Computed values

formula	space group	theory	result
C2H6MnO6	P21/c	r²SCAN+U+rVV10	K0 25 GPa
CaMg30SnO32	P4/mmm	r2SCAN meta-GGA	nearest-neighbour bond length d(Mg–O) 1.96 angstrom; nearest-neighbour bond length d(Ca–O) 2.22 angstrom; nearest-neighbour bond length d(Sn–O) 2.30 angstrom
Mo3CrB4 (molybdenum chromium boride)	Amm2	r2SCAN meta-GGA	imaginary dielectric function ε2 (interband only) at 0.5 eV 102; imaginary dielectric function ε2 (interband only) at 0.75 eV 71; imaginary dielectric function ε2 (interband only) at 1 eV 42; imaginary dielectric function ε2 (interband only) at 1.25 eV 36; imaginary dielectric function ε2 (interband only) at 1.5 eV 34; imaginary dielectric function ε2 (interband only) at 2 eV 23
Hg2 Ni1 O6 Te1	R-3	r²SCAN+U	nickel electric field gradient (Vzz) -0.45 ×10²¹ V/m²; (Vxx − Vyy)/Vzz at the Ni site 0.08; unsigned quadrupole coupling constant (QCC) of Ni 1.77 MHz; max. NQR freq. (Ni) 0.884 MHz; tellurium electric field gradient (Vzz) -0.42 ×10²¹ V/m²; (Vxx − Vyy)/Vzz at the Te site 0.01
LiCrMo2O8 (lithium chromium molybdenum oxide)	P-1	r²SCAN+U shifted to the HSE06 gap	RI (long-wavelength limit) 2.06; optical dielectric constant 4.26; refractive index at 589 nm 2.12; long-wavelength Δn 0.052; Δn(589 nm) 0.055; Abbe no. 24
ordered LaZn2Ga1.5Al0.5	P-4m2	r2SCAN meta-GGA	K0 80 GPa
Ag3Br2Cl3	Cm	r²SCAN + SOC	electronic band gap at the r2SCAN+SOC level 0.11 eV
Ca1 Cu1 Ge2 O6	P21/c	r²SCAN+U	calculated Eg 2.52 eV
Mg-Pd-Au compound Mg6Pd5Au	Cmmm	r2SCAN meta-GGA	imaginary dielectric function ε2 (interband only) at 3 eV 7.5; imaginary dielectric function ε2 (interband only) at 5 eV 3.2
Ba-Pt-Ga compound Ba2Pt12Ga7	P-6	r2SCAN meta-GGA	per-atom electron population of the occupied Ba(5p) states 5.9; barycentre of the filled part of the Ba 5p band referenced to the Fermi energy -13.04 eV; per-atom electron population of the occupied Pt(5d) states 9.1; barycentre of the filled part of the Pt 5d band referenced to the Fermi energy -3.35 eV; per-atom electron population of the occupied Ga(4s) states 1.2; barycentre of the filled part of the Ga 4s band referenced to the Fermi energy -7.20 eV
Ti-Zn-Sn compound Ti3Zn2Sn	Cmmm	r2SCAN meta-GGA	per-atom electron population of the occupied Sn(5p) states 3.5; barycentre of the filled part of the Sn 5p band referenced to the Fermi energy -3.54 eV
KLi2ScI6	R3	r²SCAN+rVV10	potassium electric field gradient (Vzz) 0.29 ×10²¹ V/m²; (Vxx − Vyy)/Vzz at the K site 0.00; unsigned quadrupole coupling constant (QCC) of K 0.418 MHz; max. NQR freq. (K) 0.209 MHz; scandium electric field gradient (Vzz) 0.00 ×10²¹ V/m²
YbMgH4 (ytterbium magnesium hydride)	Cmc21	r2SCAN meta-GGA	average Bader volume of Yb 16.3 Å3; average Bader volume of Mg 5.7 Å3; average Bader volume of H 10.5 Å3
Y-Zn compound YZn2	Imma	r2SCAN meta-GGA	yttrium electric field gradient (Vzz) -3.64 ×10²¹ V/m²; (Vxx − Vyy)/Vzz at the Y site 0.83; zinc electric field gradient (Vzz) 5.00 ×10²¹ V/m²; (Vxx − Vyy)/Vzz at the Zn site 0.04; unsigned quadrupole coupling constant (QCC) of Zn 14.7 MHz; max. NQR freq. (Zn) 4.42 MHz
Cs2NaRuCl6 (cesium sodium ruthenium chloride)	P-3m1	r²SCAN+rVV10	effective mass of holes in the a–b plane 5.4 m_0
Zn2V2O7	P-1	r2SCAN meta-GGA	stiffness coefficient c24 3.3 GPa; stiffness coefficient c25 -15.4 GPa; stiffness coefficient c26 7.3 GPa; stiffness coefficient c34 -1.0 GPa; stiffness coefficient c35 -21.3 GPa; stiffness coefficient c36 7.6 GPa
Br2 H12 Sr7	P-6	r2SCAN meta-GGA	average Bader volume of Sr 18.9 Å3; average Bader volume of H 12.6 Å3; average Bader volume of Br 33.2 Å3
C2H12N2O16S3U2	P1	r²SCAN+rVV10	nearest-neighbour bond length d(N–H) 1.02 angstrom; nearest-neighbour bond length d(H–C) 1.08 angstrom; nearest-neighbour bond length d(S–O) 1.45 angstrom; nearest-neighbour bond length d(U–O) 1.76 angstrom
Ba-Pd-Au compound Ba3Pd2Au4	C2/m	r2SCAN meta-GGA	nearest-neighbour bond length d(Pd–Au) 2.70 angstrom; nearest-neighbour bond length d(Ba–Au) 3.42 angstrom
baghdadite (Ca3ZrSi2O9)	-	r2SCAN meta-GGA	stiffness coefficient c44 60.3 GPa; stiffness coefficient c55 60.1 GPa; stiffness coefficient c66 59.1 GPa; stiffness coefficient c15 18.4 GPa; stiffness coefficient c25 -8.7 GPa; stiffness coefficient c35 4.1 GPa
RhIr2Te6	C2/m	r2SCAN meta-GGA	ratio of absorption cross-section to particle volume for a small sphere suspended in water at wavelengths of 400 to 700 nm 9.1 μm²/μm³; ratio of absorption cross-section to particle volume for a small sphere suspended in water at wavelengths of 700 to 1350 nm 3.7 μm²/μm³
Cu-Au-Ga compound Cu3Au4Ga	Cmmm	r2SCAN meta-GGA	imaginary dielectric function ε2 (interband only) at 3 eV 8.1; imaginary dielectric function ε2 (interband only) at 5 eV 5.2
Rb4MgCdPb2	C2/m	r2SCAN meta-GGA	unsigned quadrupole coupling constant (QCC) of Mg 18.0 MHz; max. NQR freq. (Mg) 5.36 MHz; cadmium electric field gradient (Vzz) -22.0 ×10²¹ V/m²; (Vxx − Vyy)/Vzz at the Cd site 0.19; lead electric field gradient (Vzz) 15.7 ×10²¹ V/m²; (Vxx − Vyy)/Vzz at the Pb site 0.04
ordered Sr1.5Ca1.5Ga2	Amm2	r2SCAN meta-GGA	modulus of rigidity 10.2 GPa; Young's modulus (Y) 27.5 GPa; Poisson ratio (ν) 0.35; ρ 3.47 g/cm^3; bulk modulus (K) 30.0 GPa; universal anisotropy index (5G_V/GR + KV/KR − 6) 7.6